Computed values

With DFT-r2SCAN, we obtain for the neodymium tantalum oxide Nd3TaO7 [C2221, #20] (remark: signs depend on the cell's orientation) an ionic contribution to the Pockels coefficient r41 of 0.55 pm/V, an ionic contribution to the Pockels coefficient r63 of -0.25 pm/V and an ionic contribution to the Pockels coefficient r52 of 0.08 pm/V.

Calculations on ordered In0.25Ga0.75N [P3m1, #156] with DFT-r2SCAN (remark: signs depend on the cell's orientation) yield an ionic contribution to the Pockels coefficient r13 of -0.66 pm/V, an ionic contribution to the Pockels coefficient r51 of -0.50 pm/V, an ionic contribution to the Pockels coefficient r22 of -0.21 pm/V and an ionic contribution to the Pockels coefficient r33 of 1.50 pm/V.

Calculations on GaGeAsS [P3m1] with r2SCAN and r2SCAN+rVV10 (remark: signs depend on the cell's orientation) yield an ionic contribution to the Pockels coefficient r33 of -0.72 pm/V, an ionic contribution to the Pockels coefficient r51 of -0.37 pm/V, an ionic contribution to the Pockels coefficient r13 of -0.04 pm/V and an ionic contribution to the Pockels coefficient r22 of 0.11 pm/V.

With r2SCAN and r2SCAN+rVV10, we obtain for the copper molybdenum selenide Cu2MoSe4 [I-42m, #121] (remark: signs depend on the cell's orientation) an ionic contribution to the Pockels coefficient r41 of 0.42 pm/V and an ionic contribution to the Pockels coefficient r63 of 0.56 pm/V.

With DFT-r2SCAN, we obtain for Y3CuSiSe7 [P63] (remark: signs depend on the cell's orientation) an ionic contribution to the Pockels coefficient r13 of 1.08 pm/V, an ionic contribution to the Pockels coefficient r33 of -0.24 pm/V, an ionic contribution to the Pockels coefficient r51 of 0.28 pm/V and an ionic contribution to the Pockels coefficient r41 of -0.05 pm/V.

With DFT-r2SCAN, we obtain for ordered Mg0.5Zn0.5S [R3m, #160] (remark: signs depend on the cell's orientation) an ionic contribution to the Pockels coefficient r22 of -0.15 pm/V, an ionic contribution to the Pockels coefficient r33 of -0.03 pm/V, an ionic contribution to the Pockels coefficient r13 of -0.09 pm/V and an ionic contribution to the Pockels coefficient r51 of 0.09 pm/V.

Calculations on ordered Sr0.5Ca0.5HfO3 [Pmc21, #26] with DFT-r2SCAN (remark: signs depend on the cell's orientation) yield an ionic contribution to the Pockels coefficient r51 of 0.80 pm/V, an ionic contribution to the Pockels coefficient r13 of 0.29 pm/V, an ionic contribution to the Pockels coefficient r42 of 0.29 pm/V, an ionic contribution to the Pockels coefficient r23 of 0.28 pm/V and an ionic contribution to the Pockels coefficient r33 of 0.23 pm/V.

Calculations on YBO2Te [Cmc21, #36] with DFT-r2SCAN (remark: signs depend on the cell's orientation) yield an ionic contribution to the Pockels coefficient r51 of -0.48 pm/V, an ionic contribution to the Pockels coefficient r13 of -0.29 pm/V, an ionic contribution to the Pockels coefficient r33 of 0.16 pm/V, an ionic contribution to the Pockels coefficient r42 of -0.05 pm/V and an ionic contribution to the Pockels coefficient r23 of 0.21 pm/V.

With DFT-r2SCAN, we obtain for Na2S4O6·2H2O [C2] (remark: signs depend on the cell's orientation) an ionic contribution to the Pockels coefficient r43 of 2.27 pm/V, an ionic contribution to the Pockels coefficient r63 of -1.06 pm/V, an ionic contribution to the Pockels coefficient r41 of -0.98 pm/V, an ionic contribution to the Pockels coefficient r12 of -0.69 pm/V, an ionic contribution to the Pockels coefficient r32 of 0.36 pm/V and an ionic contribution to the Pockels coefficient r61 of 0.33 pm/V.

Calculations on the yttrium magnesium tin oxide Y2MgSnO6 [R3, #146] with DFT-r2SCAN (remark: signs depend on the cell's orientation) yield an ionic contribution to the Pockels coefficient r13 of 1.67 pm/V, an ionic contribution to the Pockels coefficient r22 of 0.83 pm/V, an ionic contribution to the Pockels coefficient r11 of -0.36 pm/V, an ionic contribution to the Pockels coefficient r33 of -0.32 pm/V, an ionic contribution to the Pockels coefficient r51 of -0.02 pm/V and an ionic contribution to the Pockels coefficient r41 of -0.18 pm/V.

With DFT-r2SCAN, we obtain for ordered Mg0.5Hg0.5S [P-4m2, #115] (remark: signs depend on the cell's orientation) an ionic contribution to the Pockels coefficient r51 of 6.14 pm/V and an ionic contribution to the Pockels coefficient r13 of 2.16 pm/V.

Calculations on Cd8Te7Se [F-43m] with r2SCAN and r2SCAN+rVV10 (remark: signs depend on the cell's orientation) yield an ionic contribution to the Pockels coefficient r41 of 0.63 pm/V.

With r2SCAN and r2SCAN+rVV10, we obtain for Sn(PF6)F [P1] (remark: signs depend on the cell's orientation) an ionic contribution to the Pockels coefficient r11 of -5.82 pm/V, an ionic contribution to the Pockels coefficient r31 of 3.78 pm/V, an ionic contribution to the Pockels coefficient r13 of 1.04 pm/V, an ionic contribution to the Pockels coefficient r53 of 0.81 pm/V, an ionic contribution to the Pockels coefficient r51 of 0.82 pm/V and an ionic contribution to the Pockels coefficient r33 of -0.69 pm/V.

Calculations on AgGaTeSe [I212121, #24] with r2SCAN and r2SCAN+rVV10 (remark: signs depend on the cell's orientation) yield an ionic contribution to the Pockels coefficient r41 of -0.84 pm/V, an ionic contribution to the Pockels coefficient r52 of -0.69 pm/V and an ionic contribution to the Pockels coefficient r63 of -0.19 pm/V.

With DFT-r2SCAN, we obtain for zinc monosulfide [P3m1, #156] (remark: signs depend on the cell's orientation) an ionic contribution to the Pockels coefficient r33 of -0.49 pm/V, an ionic contribution to the Pockels coefficient r13 of 0.28 pm/V, an ionic contribution to the Pockels coefficient r51 of 0.28 pm/V and an ionic contribution to the Pockels coefficient r22 of 0.00 pm/V.

Calculations on ordered ZnTe0.25Se0.5S0.25 [I-42m, #121] with DFT-r2SCAN (remark: signs depend on the cell's orientation) yield an ionic contribution to the Pockels coefficient r63 of -0.24 pm/V and an ionic contribution to the Pockels coefficient r41 of -0.25 pm/V.

With DFT-r2SCAN, we obtain for the zinc indium oxide Zn3In2O6 [R3m, #160] (remark: signs depend on the cell's orientation) an ionic contribution to the Pockels coefficient r33 of 4.58 pm/V, an ionic contribution to the Pockels coefficient r13 of 3.29 pm/V, an ionic contribution to the Pockels coefficient r51 of -0.01 pm/V and an ionic contribution to the Pockels coefficient r22 of -0.34 pm/V.

Calculations on germanium(II) fluoride [P212121, #19] with r2SCAN and r2SCAN+rVV10 (remark: signs depend on the cell's orientation) yield an ionic contribution to the Pockels coefficient r63 of 6.54 pm/V, an ionic contribution to the Pockels coefficient r52 of 2.95 pm/V and an ionic contribution to the Pockels coefficient r41 of 2.15 pm/V.

With r2SCAN and r2SCAN+rVV10, we obtain for IrSF [P3m1] (remark: signs depend on the cell's orientation) an ionic contribution to the Pockels coefficient r33 of -1.70 pm/V, an ionic contribution to the Pockels coefficient r22 of -2.21 pm/V, an ionic contribution to the Pockels coefficient r51 of -1.45 pm/V and an ionic contribution to the Pockels coefficient r13 of -1.20 pm/V.

Calculations on Al2BiSb [I-42d] with r2SCAN and r2SCAN+rVV10 (remark: signs depend on the cell's orientation) yield an ionic contribution to the Pockels coefficient r41 of -0.85 pm/V and an ionic contribution to the Pockels coefficient r63 of -0.91 pm/V.

Calculations on copper indium selenide [I-42m, #121] with r2SCAN and r2SCAN+rVV10 (remark: signs depend on the cell's orientation) yield an ionic contribution to the Pockels coefficient r41 of 2.33 pm/V and an ionic contribution to the Pockels coefficient r63 of 0.44 pm/V.

With DFT-r2SCAN, we obtain for Ca2ZrF8 [I-42m] (remark: signs depend on the cell's orientation) an ionic contribution to the Pockels coefficient r41 of 0.84 pm/V and an ionic contribution to the Pockels coefficient r63 of 0.82 pm/V.

Calculations on ordered Mg0.5Zn0.5SiP2 [I-4, #82] with DFT-r2SCAN (remark: signs depend on the cell's orientation) yield an ionic contribution to the Pockels coefficient r63 of 0.17 pm/V, an ionic contribution to the Pockels coefficient r41 of 0.21 pm/V, an ionic contribution to the Pockels coefficient r13 of -0.04 pm/V and an ionic contribution to the Pockels coefficient r51 of 0.02 pm/V.

With DFT-r2SCAN, we obtain for zinc monoxide [P63mc, #186] (remark: signs depend on the cell's orientation) an ionic contribution to the Pockels coefficient r33 of -0.52 pm/V, an ionic contribution to the Pockels coefficient r13 of 0.11 pm/V and an ionic contribution to the Pockels coefficient r51 of 0.20 pm/V.